DFT results

Compound & Functional & Remark & Result \\
\hline
Mo(NH)Br$_4$* → Mo(NH)Br$_3$* + Br* on the Mo/N-terminated β-Mo$_2$N(001) surface & harmonic transition-state theory on r2SCAN+rVV10//rev-vdW-DF2 & the same calculation in rev-vdW-DF2 missed its lab check on barriers; the program warned about an electronic state & log10 of the backward rate constant in site⁻¹ s⁻¹ at 300 °C and unit coverages 1.1 \\
the gas-phase dissociation SnOCl2 → SnOCl + Cl & ωB97M-V//ωB97X-D3(BJ) & not checked against measurements & bond strength (BDE, 0 K) 2.72 eV \\